First-principles data

Task: estimate the r²SCAN+rVV10 result for Ge$_3$Te$_4$ (No. 166).
Answer: thermal-conductivity-weighted median phonon mean free path at 300 K from r2SCAN BTE calculations 10.6 nm and four-phonon scattering fraction for heat-carrying modes at 300 K from the Boltzmann transport equation with r2SCAN 9.8 %

Q: What does DFT (r2SCAN) give for the Ge$_2$LaNi$_5$ (1 0 3) surface (No. 71) (nonmagnetic calculation)?
A: The specific surface energy is 1.34 J/m^2.

Task: estimate the DFT (r2SCAN) result for the BaP$_2$Sn$_2$ (1 0 1) surface (No. 105).
Answer: specific surface energy 0.54 J/m^2

Task: estimate the r²SCAN+rVV10 result for In$_4$NiRhTm$_3$ (No. 174).
Answer: formation enthalpy -0.69 eV/atom